monoclinic MnPt₃O₈ [P2/m] was studied in Boltzmann equation in r2SCAN (remark: without scattering by spins), where its lattice thermal conductivity anisotropy ratio κ_max/κ_min at 300 K (BTE, r2SCAN) equals 1.55, its smallest principal value of the lattice thermal conductivity tensor at 300 K from the Boltzmann transport equation with r²SCAN equals 37.47 W/(m·K) and its avg. lattice thermal conductivity (LTC) at 300 K with the r2SCAN meta-GGA equals 45.7 W/(m·K).
Within Boltzmann equation in r2SCAN, PbZnO2 [Ima2] is found to have a lattice thermal conductivity anisotropy ratio κ_max/κ_min at 300 K (BTE, r2SCAN) of 1.35, a smallest principal value of the lattice thermal conductivity tensor at 300 K from the Boltzmann transport equation with r²SCAN of 1.70 W/(m·K), a r2SCAN average phonon linewidth-to-frequency ratio at 300 K of 6.7 % and a r2SCAN BTE lattice thermal conductivity at 300 K, averaged over x, y and z of 1.97 W/(m·K).
rhombohedral MgCdTeSe [R3m] was studied in Boltzmann equation in r2SCAN+rVV10, where its lattice thermal conductivity anisotropy ratio κ_max/κ_min at 300 K (BTE, r2SCAN) equals 1.25, its smallest principal value of the lattice thermal conductivity tensor at 300 K from the Boltzmann transport equation with r²SCAN equals 5.61 W/(m·K), its mean phonon Γ/ω (r2SCAN+vdW, 300 K) equals 1.5 % and its r2SCAN BTE lattice thermal conductivity at 300 K, averaged over x, y and z equals 6.55 W/(m·K).
orthorhombic ordered Sn₀.₃₇₅Ge₀.₅Si₀.₁₂₅ [Pmn2₁] was studied in Boltzmann equation in r2SCAN+rVV10 (remark: without scattering by electrons), where its lattice thermal conductivity anisotropy ratio κ_max/κ_min at 300 K (BTE, r2SCAN) equals 1.15, its smallest principal value of the lattice thermal conductivity tensor at 300 K from the Boltzmann transport equation with r²SCAN equals 19.83 W/(m·K) and its r²SCAN+rVV10 κ_l,avg at T = 300 K equals 21.2 W/(m·K).
Within Boltzmann equation in r2SCAN, tetragonal Sc₂IrO₆ [P4₂/mnm] (remark: without scattering by spins) is found to have a lattice thermal conductivity anisotropy ratio κ_max/κ_min at 300 K (BTE, r2SCAN) of 1.06, a smallest principal value of the lattice thermal conductivity tensor at 300 K from the Boltzmann transport equation with r²SCAN of 13.25 W/(m·K), a r2SCAN BTE lattice thermal conductivity at 300 K, averaged over x, y and z of 13.52 W/(m·K) and an isotropically averaged lattice contribution to the thermal conductivity for a crystallite size of 20 nm at 300 K (DFT, r2SCAN) of 4.4 W/(m·K).
ZnCoS2 [Pmc21] was studied in Boltzmann equation in r2SCAN (remark: without scattering by spins), where its lattice thermal conductivity anisotropy ratio κ_max/κ_min at 300 K (BTE, r2SCAN) equals 1.11, its smallest principal value of the lattice thermal conductivity tensor at 300 K from the Boltzmann transport equation with r²SCAN equals 32.37 W/(m·K) and its avg. lattice thermal conductivity (LTC) at 300 K with the r2SCAN meta-GGA equals 33.7 W/(m·K).
Within Boltzmann equation in r2SCAN, monoclinic Gd₃BiO₃ [C2/m] (remark: without scattering by spins) is found to have a lattice thermal conductivity anisotropy ratio κ_max/κ_min at 300 K (BTE, r2SCAN) of 2.03, a smallest principal value of the lattice thermal conductivity tensor at 300 K from the Boltzmann transport equation with r²SCAN of 1.74 W/(m·K) and an avg. lattice thermal conductivity (LTC) at 300 K with the r2SCAN meta-GGA of 2.5 W/(m·K).
tetragonal ZnBe₃₁O₃₂ [P4̄m2] was studied in Boltzmann equation in r2SCAN, where its lattice thermal conductivity anisotropy ratio κ_max/κ_min at 300 K (BTE, r2SCAN) equals 2.10, its κ_lat along the lowest-conductivity axis (T = 300 K, r²SCAN) equals 76.9 W/(m·K), its mean fractional phonon linewidth at T = 300 K from r²SCAN Boltzmann transport calculations equals 0.21 % and its r2SCAN BTE lattice thermal conductivity at 300 K, averaged over x, y and z equals 105.07 W/(m·K).
rhombohedral MgCo₂O₄ (magnesium cobaltite) [R3m] was studied in Boltzmann equation in r2SCAN (remark: without scattering by electrons or spins), where its lattice thermal conductivity anisotropy ratio κ_max/κ_min at 300 K (BTE, r2SCAN) equals 1.09, its smallest principal value of the lattice thermal conductivity tensor at 300 K from the Boltzmann transport equation with r²SCAN equals 27.49 W/(m·K) and its r2SCAN BTE lattice thermal conductivity at 300 K, averaged over x, y and z equals 29.13 W/(m·K).
orthorhombic Rb₃Ba₄AgHf₂Zr₂Nb₄O₂₄ [Cmm2] was studied in Boltzmann equation in r2SCAN, where its lattice thermal conductivity anisotropy ratio κ_max/κ_min at 300 K (BTE, r2SCAN) equals 1.13, its smallest principal value of the lattice thermal conductivity tensor at 300 K from the Boltzmann transport equation with r²SCAN equals 2.66 W/(m·K), its r2SCAN average phonon linewidth-to-frequency ratio at 300 K equals 3.7 % and its avg. lattice thermal conductivity (LTC) at 300 K with the r2SCAN meta-GGA equals 2.78 W/(m·K).
monoclinic ordered Ga₀.₁₂₅Al₀.₈₇₅N [Cm] was studied in Boltzmann equation in r2SCAN, where its lattice thermal conductivity anisotropy ratio κ_max/κ_min at 300 K (BTE, r2SCAN) equals 1.18, its smallest principal value of the lattice thermal conductivity tensor at 300 K from the Boltzmann transport equation with r²SCAN equals 124.82 W/(m·K), its mean fractional phonon linewidth at T = 300 K from r²SCAN Boltzmann transport calculations equals 0.20 %, its r2SCAN BTE lattice thermal conductivity at 300 K, averaged over x, y and z equals 139.12 W/(m·K) and its isotropically averaged lattice contribution to the thermal conductivity for a crystallite size of 20 nm at 300 K (DFT, r2SCAN) equals 16.1 W/(m·K).
Within Boltzmann equation in r2SCAN+rVV10, triclinic ordered GeSe₀.₈₇₅S₀.₁₂₅ [P1̄] is found to have a lattice thermal conductivity anisotropy ratio κ_max/κ_min at 300 K (BTE, r2SCAN) of 4.47, a smallest principal value of the lattice thermal conductivity tensor at 300 K from the Boltzmann transport equation with r²SCAN of 1.49 W/(m·K), a mean fractional phonon linewidth at T = 300 K from r²SCAN Boltzmann transport calculations of 0.90 % and a r2SCAN BTE lattice thermal conductivity at 300 K, averaged over x, y and z of 3.72 W/(m·K).
Within Boltzmann equation in r2SCAN, monoclinic Cu₃In₂GaSe₆ [C2] is found to have a lattice thermal conductivity anisotropy ratio κ_max/κ_min at 300 K (BTE, r2SCAN) of 1.07, a smallest principal value of the lattice thermal conductivity tensor at 300 K from the Boltzmann transport equation with r²SCAN of 5.38 W/(m·K), a mean fractional phonon linewidth at T = 300 K from r²SCAN Boltzmann transport calculations of 2.80 % and an avg. lattice thermal conductivity (LTC) at 300 K with the r2SCAN meta-GGA of 5.59 W/(m·K).
orthorhombic PbPtSe₃ [Cmcm] was studied in Boltzmann equation in r2SCAN+rVV10 (remark: without scattering by electrons; metallic, and in good metals electrons carry most of the heat; the lattice part leaves out scattering by electrons, so may be too high), where its lattice thermal conductivity anisotropy ratio κ_max/κ_min at 300 K (BTE, r2SCAN) equals 5.28, its smallest principal value of the lattice thermal conductivity tensor at 300 K from the Boltzmann transport equation with r²SCAN equals 1.07 W/(m·K) and its r2SCAN BTE lattice thermal conductivity at 300 K, averaged over x, y and z equals 2.83 W/(m·K).
Within Boltzmann equation in r2SCAN+rVV10, orthorhombic Ba₉Cd₄Sb₈Te [Imm2] is found to have a lattice thermal conductivity anisotropy ratio κ_max/κ_min at 300 K (BTE, r2SCAN) of 1.98, a smallest principal value of the lattice thermal conductivity tensor at 300 K from the Boltzmann transport equation with r²SCAN of 0.62 W/(m·K), a mean phonon Γ/ω (r2SCAN+vdW, 300 K) of 2.9 % and a r2SCAN BTE lattice thermal conductivity at 300 K, averaged over x, y and z of 0.89 W/(m·K).
tetragonal Hf₂CoCuSn₂ [P4̄2c] was studied in Boltzmann equation in r2SCAN, where its lattice thermal conductivity anisotropy ratio κ_max/κ_min at 300 K (BTE, r2SCAN) equals 1.05, its smallest principal value of the lattice thermal conductivity tensor at 300 K from the Boltzmann transport equation with r²SCAN equals 11.46 W/(m·K), its mean fractional phonon linewidth at T = 300 K from r²SCAN Boltzmann transport calculations equals 0.58 % and its avg. lattice thermal conductivity (LTC) at 300 K with the r2SCAN meta-GGA equals 11.6 W/(m·K).
gadolinium aluminate perovskite [Pnma] was studied in Boltzmann equation in r2SCAN (remark: without scattering by spins), where its lattice thermal conductivity anisotropy ratio κ_max/κ_min at 300 K (BTE, r2SCAN) equals 1.28, its smallest principal value of the lattice thermal conductivity tensor at 300 K from the Boltzmann transport equation with r²SCAN equals 8.64 W/(m·K) and its r2SCAN BTE lattice thermal conductivity at 300 K, averaged over x, y and z equals 9.90 W/(m·K).
Within Boltzmann equation in r2SCAN+rVV10, Si8BC8P [P3m1] (remark: without scattering by electrons) is found to have a lattice thermal conductivity anisotropy ratio κ_max/κ_min at 300 K (BTE, r2SCAN) of 1.42, a smallest principal value of the lattice thermal conductivity tensor at 300 K from the Boltzmann transport equation with r²SCAN of 263.79 W/(m·K), a r2SCAN BTE lattice thermal conductivity at 300 K, averaged over x, y and z of 338.34 W/(m·K) and an average lattice thermal conductivity at 300 K for a grain size of 20 nm (r2SCAN+rVV10) of 29.18 W/(m·K).
tetragonal ordered MgTe₀.₈S₀.₂ [I4̄m2] was studied in Boltzmann equation in r2SCAN+rVV10, where its lattice thermal conductivity anisotropy ratio κ_max/κ_min at 300 K (BTE, r2SCAN) equals 1.54, its smallest principal value of the lattice thermal conductivity tensor at 300 K from the Boltzmann transport equation with r²SCAN equals 5.59 W/(m·K), its mean phonon Γ/ω (r2SCAN+vdW, 300 K) equals 0.9 % and its r2SCAN BTE lattice thermal conductivity at 300 K, averaged over x, y and z equals 7.62 W/(m·K).
Within Boltzmann equation in r2SCAN, hexagonal nickel(II) selenide [P6₃/mmc] (remark: without scattering by spins) is found to have a lattice thermal conductivity anisotropy ratio κ_max/κ_min at 300 K (BTE, r2SCAN) of 1.03, a smallest principal value of the lattice thermal conductivity tensor at 300 K from the Boltzmann transport equation with r²SCAN of 5.38 W/(m·K) and an avg. lattice thermal conductivity (LTC) at 300 K with the r2SCAN meta-GGA of 5.5 W/(m·K).
monoclinic Be₃SeS₂ [Cc] was studied in Boltzmann equation in r2SCAN, where its lattice thermal conductivity anisotropy ratio κ_max/κ_min at 300 K (BTE, r2SCAN) equals 1.14, its smallest principal value of the lattice thermal conductivity tensor at 300 K from the Boltzmann transport equation with r²SCAN equals 49.75 W/(m·K), its mean fractional phonon linewidth at T = 300 K from r²SCAN Boltzmann transport calculations equals 0.31 % and its avg. lattice thermal conductivity (LTC) at 300 K with the r2SCAN meta-GGA equals 53.7 W/(m·K).
Within Boltzmann equation in r2SCAN, tetragonal ZnGeAs₂ (zinc germanium arsenide) [P4̄2c] (remark: without scattering by electrons) is found to have a lattice thermal conductivity anisotropy ratio κ_max/κ_min at 300 K (BTE, r2SCAN) of 1.04, a smallest principal value of the lattice thermal conductivity tensor at 300 K from the Boltzmann transport equation with r²SCAN of 19.43 W/(m·K) and an avg. lattice thermal conductivity (LTC) at 300 K with the r2SCAN meta-GGA of 19.7 W/(m·K). As measured, ZnGeAs2 (I-42d) has a thermal conductivity of 10.5 W/(m K) (298 K).
Within Boltzmann equation in r2SCAN, B2AsP [P-42c] is found to have a lattice thermal conductivity anisotropy ratio κ_max/κ_min at 300 K (BTE, r2SCAN) of 1.04, a smallest principal value of the lattice thermal conductivity tensor at 300 K from the Boltzmann transport equation with r²SCAN of 264.13 W/(m·K), a mean fractional phonon linewidth at T = 300 K from r²SCAN Boltzmann transport calculations of 0.12 % and an avg. lattice thermal conductivity (LTC) at 300 K with the r2SCAN meta-GGA of 271.0 W/(m·K).
TlCu2SbS4 [C222] was studied in Boltzmann equation in r2SCAN (remark: without scattering by electrons), where its lattice thermal conductivity anisotropy ratio κ_max/κ_min at 300 K (BTE, r2SCAN) equals 4.52, its smallest principal value of the lattice thermal conductivity tensor at 300 K from the Boltzmann transport equation with r²SCAN equals 0.22 W/(m·K) and its avg. lattice thermal conductivity (LTC) at 300 K with the r2SCAN meta-GGA equals 0.70 W/(m·K).